## Si• dangling bond, back-bonded to C, C and O, near the SiO₂/3C-SiC(001) interface, 0.8 Å into the 3C-SiC from interface 1, total charge 0, reaction: Si• + H2 → Si-H + H
r2SCAN+rVV10 results
remark: one path at one site in one model; the reactants have a lower arrangement; the same calculation in HSE06 missed its lab check
ΔE‡ (forward): 0.72 eV

## Si•(O₂Si) dangling bond near the Si(111)/SiO₂ boundary, 1.4 Å into the amorphous SiO2 from interface 1, total charge 0, reaction: Si-H + HF → Si-F + H2
HSE06 results
remark: one path at one site in one model; an end point may not be fully relaxed; not checked against measurements
ΔE‡ (forward): 1.07 eV